{"formula": "Zr3N4", "sg": "R-3m", "xc": "HSE06", "computed band gap [eV]": 1.93, "measured": "Zr3N4 (phase not stated): band gap 2.2 eV (approximate value)"}